r²SCAN with HSE06 band edges predicts that magnesium-site aluminum in MgGa2SiN4 (#121) has a transition level above valence band (+1/0) of 4.15 eV and a transition level below conduction band (+1/0) of 0.05 eV.